HISS+SOC gives the (100) surface plane of orthorhombic CaSnO₃ (Pnma, orthorhombic) (d_slab = 8.5 Å) a calculated band gap of 4.0 eV. Experimentally, bulk CaSnO3 (perovskite, Pnma) has an optical gap of 4.44 eV. vdW-DF2 gives monoclinic In₂Ga₂AlP₄Sb (Pm, monoclinic) a calculated band gap of 0.0 eV. DFT-r2SCAN gives the (001) surface plane of cubic CsBH₄ (F4̄3m, cubic) (d_slab = 10.8 Å) a calculated band gap of 6.0 eV. HSE12 predicts that the (112̄0) surface plane of rhombohedral AgCl (R3m, rhombohedral) (d_slab = 6.3 Å) has a calculated band gap of 3.7 eV. Experiment gives bulk AgCl (Fm-3m) a band gap of 3.29 eV (indirect). DFT-r2SCAN gives the (001) surface plane of monoclinic Ba₂NbN₃ (C2/c, monoclinic) (d_slab = 6.6 Å) a calculated band gap of 2.2 eV. HISS gives tetragonal V₄Al₃ (I4/mmm, tetragonal) a calculated band gap of 0.0 eV. PBEsol+DMFT gives tetragonal Rh₈Sn (I4/mmm, tetragonal) a calculated band gap of 0.0 eV. DFT-HSE06 predicts that the (101) surface plane of tetragonal MgTi₂Ir₂ (P4/mbm, tetragonal) (d_slab = 10.9 Å) has a calculated band gap of 0.0 eV.